DFT results

RbLiGa2S4 (I-4), +2% biaxial strain in the (100) plane | GLLB-SC | computed bandgap energy: 4.3 eV
ordered SrHf₀.₅Zr₀.₅O₃ (No. 87) | LDA (remark: doubtful: it includes the strain energy of another functional's geometry) | alloy formation enthalpy from the I4/mcm parent compounds SrHfO₃ and SrZrO₃: 0.118 meV atom⁻¹
As1 Ti6 (No. 162) | LDA | density of states within about 0.2 eV of the Fermi energy: 0.681 states/eV per atom
B6 Nb2 W1 (No. 166) | OFR2 | formation energy: -0.5 eV per atom
C1 N1 Si2 Ta4 (No. 164) | r2SCAN | bulk resistivity at room temperature: 35 micro-ohm cm
BaMgIn3 (I-4m2) | PBEsol | formation energy: -0.4 eV per atom
O1 Sc2 Zn1 (No. 160) | SevenNet-l3i5 (machine-learned potential) | frequency of the lowest Γ-point optical mode (negative values denote imaginary frequencies): 119.2 cm^-1
BeInAlSe2S2 (C2) | RS-DDH | computed bandgap energy: 3.0 eV